Computed values

| formula | symmetry | system | theory | remark | result | observed |
|---|---|---|---|---|---|---|
| CrAlF6 | R-3, no. 148 | - | DFT (LDA) | - | magnetic moment per atom 0.38 μB per atom | - |
| V2Cr2Al5 | Immm, no. 71 | - | vdW-DF2 | - | computed band gap 0.00 eV | - |
| Sc5RhGa4 | P4/mmm, no. 123 | (110)-oriented surface, 7.0-Å-thick slab | DFT-r2SCAN | - | mean nearest-neighbor separation 2.835 Å; film thickness (nucleus to nucleus) 4.934 Å; minimum distance between any two atoms 2.608 Å | - |
| NiZn13 | C2/m, no. 12 | (100)-oriented surface, 10.4-Å-thick slab | DFT-HSE06 | doubtful: it includes the strain energy of another functional's geometry | surface energy per unit area 0.87 J/m2 | - |
| YIrBi | P-62m, no. 189 | (10-10)-oriented surface, 13.1-Å-thick slab | PET-OMat-S (machine-learned potential) | - | surface energy per unit area 0.90 J/m2 | - |
| TiFe2Si | Fm-3m, no. 225 | (110)-oriented surface, 6.0-Å-thick slab | BEEF-vdW | doubtful | work function φ 4.61 eV | - |
| Al2B2N3As | Cm, no. 8 | (010)-oriented surface, 4.0-Å-thick slab | DFT-HSE06 | doubtful: a label or description may not fit the structure that was computed | ionisation energy 5.04 eV | - |
| MgPb2Se3 | P-3m1, no. 164 | S_Se defect (site 3 of 4), sublattice concentration 1/18 | AM05 | doubtful: it includes the strain energy of another functional's geometry | substitution energy E_sub 0.07 eV | - |
| MgNi4Al8 | C2/m, no. 12 | - | DFT (LDA) | - | DOS within ~0.4 eV of E_F 0.333 states/eV per atom | - |
| MgZnO2 | Pm, no. 6 | N_O defect (site 2 of 6), sublattice concentration 1/16 | DFT-PBEsol | - | substitution energy E_sub 5.60 eV | - |
| Nb6Mo5Rh | Immm, no. 71 | (001)-oriented surface, 13.5-Å-thick slab | DFT-HSE06 | - | DOS within ~0.2 eV of E_F 0.591 states/eV per atom | - |
| Ta4Ga2C | Pbam, no. 55 | (100)-oriented surface, 10.8-Å-thick slab | DFT-r2SCAN | - | work function φ 4.24 eV | - |
| TaPt | Pmma, no. 51 | neutral v_Ta defect (site 2 of 2), 24-atom supercell, Ta-rich conditions | PET-MAD-S 1.6 (machine-learned potential) | - | formation energy E_f 2.22 eV | - |
| Ti3Mo2Si3 | Amm2, no. 38 | neutral v_Si defect (site 3 of 4), 32-atom simulation cell, with respect to the elemental phases | DFT-r2SCAN | - | formation energy E_f 3.64 eV | - |
| LaZnSi | P63/mmc, no. 194 | neutral Zn_i defect, 24 atoms per supercell | r²SCAN+SOC | - | DOS within ~0.4 eV of E_F 0.407 states/eV per atom | - |
| Rh2CoAl4 | P4/mmm, no. 123 | neutral Rh_Co defect, 28 atoms per supercell | DFT (LDA) | - | DOS within ~0.4 eV of E_F 0.449 states/eV per atom | - |
| ZrNbCo4 | F-43m, no. 216 | - | DFT-r2SCAN | - | DOS within ~0.4 eV of E_F 1.112 states/eV per atom; spin polarisation in the vicinity of the Fermi level 8.30 %; largest atomic spin magnetic moment 1.484 μB | - |
| chalcopyrite CuGaSe2 | I-42d, no. 122 | Na_Cu defect, sublattice concentration 1/8 | DFT-HSE06 | - | computed maximum gap around the Fermi energy 1.413 eV; computed energy gap between occupied and unoccupied states 1.413 eV | undoped CuGaSe2 (chalcopyrite, I-42d): band gap = 1.7 eV |
| RbNiC2N2Cl | I4/mmm, no. 139 | neutral C_Cl defect, 28 atoms per supercell | DFT-r2SCAN | - | net spin magnetic moment per cell 3 μB; largest atomic spin magnetic moment 1.642 μB | - |
| SrAgIn | P-62m | - | DFT-r2SCAN | - | DOS within ~0.2 eV of E_F 0.579 states/eV per atom | - |
| TaPd6Cu5 | Cmmm, no. 65 | (010)-oriented surface, 5.9-Å-thick slab | DFT-HSE06 | - | work function φ 4.41 eV | - |
| Sc5Si3 | P63/mcm | Bi substituting for Si, 1 in 12 | optB88-vdW | doubtful: it includes the strain energy of another functional's geometry | substitution energy E_sub 0.57 eV | - |
| Y2Co5Ni5 | Pmmm, no. 47 | Pd_Ni defect (next to 4 Co and 4 Ni), sublattice concentration 1/10 | HISS | doubtful: the cells may be in different spin or electronic states, so their differences needn't come from the stated change | DOS within ~0.4 eV of E_F 0.269 states/eV per atom; spin polarisation in the vicinity of the Fermi level -2.74 %; net spin magnetic moment per cell 23.17 μB; largest atomic spin magnetic moment 2.149 μB | - |
| WRu2Ga | P4/mmm | (110) surface, 8.4 Å film | DFT-HSE06 | doubtful: it includes the strain energy of another functional's geometry | surface energy per unit area 2.48 J/m2 | - |